Simulation summary

transition-state theory on optB88-vdW//r2SCAN+rVV10 predicts that the reaction F* + HfCl4 → Cl* + HfFCl3 on amorphous SiO2 with 4.1 F per nm² (1.45 nm² cell, gas at 10 Pa) (remark: r2SCAN+rVV10 missed its lab check on sticking probabilities; an unconfirmed saddle; one patch of a glass that a learned potential made; the slab has a lower form; with estimated vibrations) has a log10 of the net rate per site in s⁻¹, ignoring competing reactions (150 °C) of -4.7, a log10 of the net rate per site in s⁻¹, ignoring competing reactions (250 °C) of -3.9, a log10 of the net rate per site in s⁻¹, ignoring competing reactions (350 °C) of -3.3 and a log10 of the net rate per site in s⁻¹, ignoring competing reactions (450 °C) of -2.8. transition-state theory on rev-vdW-DF2//r2SCAN+rVV10 predicts that the reaction [C3H7O]* + Ru(EtCp)2 → EtCp* + [C3H7O]Ru(EtCp) (Ru(EtCp)2 = bis(ethylcyclopentadienyl)ruthenium) at a full inhibitor layer of isopropanol (bound by iPrOH → C3H7O* + ½ H2; 3.8 per nm²) on pristine Ru(0001) (surface cell area 1.57 nm², p = 10 Pa) (remark: not checked against measurements; from a constrained structure, not a true saddle; the products lie above the transition state; the separated products may be too high; the top may be a constrained point on the way into the layer; with estimated vibrations) has a log10 of the net rate per site in s⁻¹, ignoring competing reactions (150 °C) of -20.5, a log10 of the net rate per site in s⁻¹, ignoring competing reactions (250 °C) of -16.9 and a log10 of the net rate per site in s⁻¹, ignoring competing reactions (350 °C) of -14.4. transition-state theory on r2SCAN+rVV10 gives the reaction NH2* + triazole → C2H2N3* + NH3 (triazole = 1,2,4-triazole) on amorphous Si3N4 with 4.3 NH2 and 4.3 NH per nm² (1.16 nm² cell, gas at 10 Pa) (remark: this method missed its lab check on sticking probabilities; a lower path may exist; its edge-sharing tetrahedra may be unusually reactive; one patch of a glass that a learned potential made; the slab has a lower form) a log10 of the net rate per site in s⁻¹, ignoring competing reactions (150 °C) of -5.6, a log10 of the net rate per site in s⁻¹, ignoring competing reactions (250 °C) of -4.6, a log10 of the net rate per site in s⁻¹, ignoring competing reactions (350 °C) of -3.9 and a log10 of the net rate per site in s⁻¹, ignoring competing reactions (450 °C) of -3.4. transition-state theory on rev-vdW-DF2//r2SCAN+rVV10 gives the reaction [C5H7O2]* + Mo(cht)(CO)3 → [C5H7O2]Mo(cht)(CO)2* + CO (Mo(cht)(CO)3 = tricarbonyl(cycloheptatriene)molybdenum) at a full inhibitor layer of acetylacetone (enol) (bound by Hacac → C5H7O2* + ½ H2; 3.3 per nm²) on pristine Mo(110) (surface cell area 1.54 nm², p = 10 Pa) (remark: not checked against measurements; an unconfirmed saddle; with estimated vibrations) a log10 of the net rate per site in s⁻¹, ignoring competing reactions (150 °C) of -23.5, a log10 of the net rate per site in s⁻¹, ignoring competing reactions (250 °C) of -19.8 and a log10 of the net rate per site in s⁻¹, ignoring competing reactions (350 °C) of -17.3. transition-state theory on ωB97M-V//r2SCAN+rVV10 gives the reaction GeH4 → GeH3* + H* (with the H going to the surface's O) on a-HfO2 (6.7 OH/nm²) (surface cell area 1.19 nm², p = 10 Pa) (remark: r2SCAN+rVV10 missed its lab check on sticking probabilities; a by-product's leaving isn't counted; one patch of a glass that a learned potential made; other bonds change too; the product can fall back, so it assumes a further step that takes 1 s; with estimated vibrations) a log10 of the net rate per site in s⁻¹, ignoring competing reactions (150 °C) of -19.2, a log10 of the net rate per site in s⁻¹, ignoring competing reactions (250 °C) of -18.1, a log10 of the net rate per site in s⁻¹, ignoring competing reactions (350 °C) of -17.4 and a log10 of the net rate per site in s⁻¹, ignoring competing reactions (450 °C) of -16.8. transition-state theory on rev-vdW-DF2//r2SCAN+rVV10 predicts that the reaction RuO4 → RuO3* + O* at a full inhibitor layer of butanoic acid (bound by nPrCOOH → C4H7O2* + ½ H2; 6.1 per nm²), less one molecule per cell, on bare Cu(111) (1.48 nm² cell, gas at 10 Pa) (remark: not checked against measurements; from a constrained structure, not a true saddle; the adsorbed precursor is ionized, so this holds only at about one per cell; the inhibitors move aside, over an unknown barrier; the rate leaves out the wait in a deeper state, so may be far too fast; the top may be a constrained point on the way into the layer; with estimated vibrations) has a log10 of the net rate per site in s⁻¹, ignoring competing reactions (150 °C) of 3.2, a log10 of the net rate per site in s⁻¹, ignoring competing reactions (250 °C) of 2.6 and a log10 of the net rate per site in s⁻¹, ignoring competing reactions (350 °C) of 0.9. transition-state theory on r2SCAN+rVV10 predicts that the reaction O-H* + GaCl3 → O-GaCl2* + HCl at a full inhibitor layer of (dimethylamino)trimethylsilane (bound by SiMe3(NMe2) + H* → SiC3H9* + C2H7N; 2.7 per nm²), less one molecule per cell, on amorphous Al2O3 with 7.2 OH per nm² (1.11 nm² cell, gas at 10 Pa) (remark: not checked against measurements; from a constrained structure, not a true saddle; one patch of a glass that a learned potential made; the slab has a lower form; the true top may be higher; with estimated vibrations) has a log10 of the net rate per site in s⁻¹, ignoring competing reactions (150 °C) of -1.6, a log10 of the net rate per site in s⁻¹, ignoring competing reactions (250 °C) of 1.2 and a log10 of the net rate per site in s⁻¹, ignoring competing reactions (350 °C) of 3.1. transition-state theory on ωB97M-V//r2SCAN+rVV10 gives the reaction B2H6 → B2H5* + H* (opening one of the surface's Si-Si bonds) on Si(100)-(2×1), with one Cl on each dimer atom (1.18 nm² cell, gas at 10 Pa) (remark: r2SCAN+rVV10 missed its lab check on sticking probabilities; the product can fall back, so it assumes a further step that takes 1 s; with estimated vibrations) a log10 of the net rate per site in s⁻¹, ignoring competing reactions (150 °C) of -28.3, a log10 of the net rate per site in s⁻¹, ignoring competing reactions (250 °C) of -22.6, a log10 of the net rate per site in s⁻¹, ignoring competing reactions (350 °C) of -18.8 and a log10 of the net rate per site in s⁻¹, ignoring competing reactions (450 °C) of -16.9. transition-state theory on r2SCAN+rVV10 predicts that the reaction BuCHCH2 → C6H11* + H* (by C-H scission, with the H going to the surface's N; BuCHCH2 = 1-hexene) on bare TiN(100) surface (surface cell area 1.16 nm², p = 10 Pa) (remark: this method missed its lab check on sticking probabilities; crowded by its periodic images; the product can fall back, so it assumes a further step that takes 1 s; with estimated vibrations) has a log10 of the net rate per site in s⁻¹, ignoring competing reactions (150 °C) of -13.8, a log10 of the net rate per site in s⁻¹, ignoring competing reactions (250 °C) of -13.9, a log10 of the net rate per site in s⁻¹, ignoring competing reactions (350 °C) of -13.8 and a log10 of the net rate per site in s⁻¹, ignoring competing reactions (450 °C) of -13.8. transition-state theory on HSE06-D3(BJ)//r2SCAN+rVV10 gives the reaction N-H* + SiH4 → N-SiH3* + H2 on amorphous Si2N2O surface model with NH2, OH and NH groups at respective areal densities of 1.7, 3.4 and 3.4 nm⁻² (surface cell area 1.18 nm², p = 10 Pa) (remark: r2SCAN+rVV10 missed its lab check on sticking probabilities; its edge-sharing tetrahedra may be unusually reactive; one patch of a glass that a learned potential made; the slab has a lower form; with estimated vibrations) a log10 of the net rate per site in s⁻¹, ignoring competing reactions (150 °C) of -13.0, a log10 of the net rate per site in s⁻¹, ignoring competing reactions (250 °C) of -10.4, a log10 of the net rate per site in s⁻¹, ignoring competing reactions (350 °C) of -8.6 and a log10 of the net rate per site in s⁻¹, ignoring competing reactions (450 °C) of -7.3. transition-state theory on optB88-vdW//r2SCAN+rVV10 predicts that the reaction [C2H6N]* + HfCl4 → Cl* + [C2H6N]HfCl3 at a full inhibitor layer of bis(dimethylamino)dimethylsilane (bound by SiMe2(NMe2)2 → SiC4H12N* + C2H6N*; 1.3 per nm²) on pristine W(110) (surface cell area 1.48 nm², p = 10 Pa) (remark: not checked against measurements; with estimated vibrations) has a log10 of the net rate per site in s⁻¹, ignoring competing reactions (150 °C) of -3.2, a log10 of the net rate per site in s⁻¹, ignoring competing reactions (250 °C) of -2.8 and a log10 of the net rate per site in s⁻¹, ignoring competing reactions (350 °C) of -2.4. transition-state theory on optB88-vdW//r2SCAN+rVV10 gives the reaction O-H* + HfCl4 → O-HfCl3* + HCl at a full inhibitor layer of (dimethylamino)trimethylsilane (bound by SiMe3(NMe2) + H* → SiC3H9* + C2H7N; 3.9 per nm²) on amorphous Ta2O5 with 4.7 OH per nm² (1.27 nm² cell, gas at 10 Pa) (remark: not checked against measurements; a higher saddle may lie on the way; an unconfirmed saddle; one patch of a glass that a learned potential made; the slab has a lower form; with estimated vibrations) a log10 of the net rate per site in s⁻¹, ignoring competing reactions (150 °C) of -30.1, a log10 of the net rate per site in s⁻¹, ignoring competing reactions (250 °C) of -24.4 and a log10 of the net rate per site in s⁻¹, ignoring competing reactions (350 °C) of -20.6.